Simulation summary

1. orthorhombic Ge1 Pd1 Zr1 (Pnma, orthorhombic), (001) surface plane: r2SCAN work function 4.2 eV